DFT-PBEsol run on orthorhombic GeSi2O6 (space group C222, orthorhombic), -1.5% biaxial strain in the (001) plane finished: volume per atom = 14 Å3/atom